First-principles data

When monoclinic CrGaNbVO8 (Cm) is calculated with GGA-PBEsol, the bulk elastic modulus is 95 GPa.

We ran GGA-PBEsol on rhombohedral Sr2Cu3Ge (R-3m) and found that its bulk elastic modulus is 62 GPa.

We ran HSE06 hybrid DFT on tetragonal CaAuCuSi2 (I-4m2) and found that its bulk elastic modulus is 98 GPa.

We ran HSE06 hybrid DFT on rhombohedral CaMgPtGaO6 (R3) and found that its bulk elastic modulus is 182 GPa.